DFT results

orthorhombic CoCu3Ni3 (space group Imm2) by PET-OMat-S (machine-learned potential) -> formation energy from the elements 0.05 eV atom⁻¹
WMoSSe3 (space group Pmm2), Sb substituting for S, 1 in 8 by HSE06+D3(BJ) -> substitution energy 2.73 eV
hexagonal AlGa2Sb3 (space group P63mc) by HISS+SOC -> computed E_g 0.93 eV
InBP2 (space group R3m) by r2SCAN+SOC -> DOS within ~0.4 eV of E_F 0.060 states/eV per atom
Sr8RhAu2 (space group C2/m), Cu substituting for Au, 1 in 6 by PET-MAD-S 1.6 (machine-learned potential) -> substitution energy 1.96 eV
In2Pt, (101)-cut slab, around 11 angstroms thick, outermost indium swapped out for aluminum by DFT-r2SCAN (remark: doubtful) -> DOS within ~0.2 eV of E_F 0.468 states/eV per atom
trigonal BaO8P2Y (space group P-3m1), S atom occupying a P lattice site, on 1 of 6 sublattice sites by DFT-r2SCAN -> substitution energy 1.11 eV
orthorhombic ZnSiN2 (space group Pna21), Fe substituting for Si, 12.5% Fe by DFT-r2SCAN -> total spin moment m_s of the cell 4 μB, largest local spin magnetic moment μ_spin 3.131 μB
hexagonal CoCu2Ni (space group P-6m2) by SevenNet-l3i5 (machine-learned potential) -> K_0 188 GPa
orthorhombic AlInTe3 (space group Cmc21) by r2SCAN+D3(BJ)-ATM -> formation energy from the elements -0.45 eV atom⁻¹
trigonal C4MoSiTi2 (space group P3m1), Ga atom occupying a Si lattice site (site 1 of 2), on 1 of 6 sublattice sites by DFT-HSE06 -> DOS within ~0.4 eV of E_F 0.263 states/eV per atom
rhombohedral double perovskite La2MnNiO6, Mg atom occupying a Ni lattice site, on 1 of 4 sublattice sites by PBEsol+DMFT -> largest long-lived d-shell local moment in the paramagnetic state 2.964 μB, highest instantaneous on-site magnetic moment of the d electrons 3.156 μB
Cu3AuAg2In4Sn2 (space group Fmm2) by DFT-HSE06 -> DOS within ~0.4 eV of E_F 0.300 states/eV per atom, enthalpy of mixing ΔH_mix from the P-4m2 end members Au2AgIn2Sn and Cu2AgIn2Sn 2.129 meV/atom
SrCaSO (space group I41md) by LMBJ -> hole effective mass (harmonic mean over directions) 1.173 m_e
trigonal Co3MoSi5 (space group P3m1), (11-20)-oriented surface, 3.8 Å thick film by DFT-PBEsol -> E_vac − E_F 4.76 eV
tetragonal Cu2O2Sr (space group I41/amd) by DFT-HSE06 -> cell volume per atom 14.9 Å³ per atom
Ta3GeSi5 (space group C2) by DFT-PBEsol -> DOS within ~0.2 eV of E_F 0.345 states/eV per atom
Ag6Cu5Al (space group Amm2), neutral Cu vacancy (next to 4 Ag, 2 Al and 6 Cu), 36-atom cell, from the pure elements by DFT-PBEsol -> E_f 0.92 eV
Mg2VO3 (space group Immm) by DFT-r2SCAN -> largest local spin magnetic moment μ_spin 2.283 μB
trigonal Hf2S3Se3Ta (space group P3m1), neutral Se vacancy (site 3 of 3), 36-atom supercell by DFT (LDA) -> DOS within ~0.4 eV of E_F 0.405 states/eV per atom
tetragonal SnTi2Zn (space group I4/mmm), Ta atom occupying a Ti lattice site, on 1 of 18 sublattice sites by DFT-HSE06 -> DOS within ~0.4 eV of E_F 0.478 states/eV per atom
Ca3Ga4Al2 (space group C2/m) by DFT (LDA) -> DOS within ~0.2 eV of E_F 0.392 states/eV per atom
monoclinic Ag2CdSeSiTe3 (space group Cm), (010)-oriented surface, 8.8 Å thick film by HISS+SOC -> VBM depth below vacuum 5.96 eV
tetragonal Al2Au2Zr (space group P4/nmm), (100)-oriented surface, 4.1 Å thick film by DFT-r2SCAN -> γ_surf 1.30 J/m^2
CsCrVCl6 (space group P312) by DFT-HSE06 -> computed E_g 2.08 eV
monoclinic Cd5Te6Zn (space group Pm), neutral Cd vacancy (site 4 of 5), 24-atom supercell by DFT-PBEsol -> computed max. energy gap near E_F 0.794 eV, computed HOMO-LUMO gap 0.000 eV
rhombohedral AgCa4Pt3 (space group R-3m) by MACE-MPA-0 (machine-learned potential) -> K_0 62 GPa
tetragonal FrH2Na (space group P4/nmm), neutral H self-interstitial, 32-atom supercell by DFT-PBEsol (remark: doubtful: the cell's symmetry or starting geometry may have kept it from a lower structure) -> total spin moment m_s of the cell 1 μB, largest local spin magnetic moment μ_spin 0.557 μB
monoclinic Ca5S6Sr (space group C2/m), (010)-oriented surface, 12.1 Å thick film by DFT-HSE06 -> electron affinity χ 2.01 eV
rhombohedral Ga4LaNiRh2 (space group R-3m), neutral Ga vacancy (13-fold site), 32-atom supercell by HSE12 -> DOS within ~0.4 eV of E_F 0.291 states/eV per atom
trigonal Co7Rh2Ru3 (space group P3m1), Pt atom occupying a Rh lattice site (site 2 of 2), x_Pt = 12.5% by DFT-PBEsol -> DOS within ~0.4 eV of E_F 1.159 states/eV per atom, spin polarization near E_F -11.15 %, total spin moment m_s of the cell 42.35 μB, largest local spin magnetic moment μ_spin 1.760 μB
orthorhombic Ba2CaS3 (space group Immm), (100)-oriented surface, 8.6 Å thick film by PET-MAD-S 1.6 (machine-learned potential) -> γ_surf 0.77 J/m^2